Calculated properties

With PET-MAD-S 1.6 (machine-learned potential), we obtain for Mo3N4W (P-3m1) a formation energy per atom of -0.5 eV/atom.
Calculations on Fe2MnNi3 (P2/m) (-2.25% (001) biaxial strain) with r2SCAN meta-GGA yield a magnetization M of 1.8 μB/atom.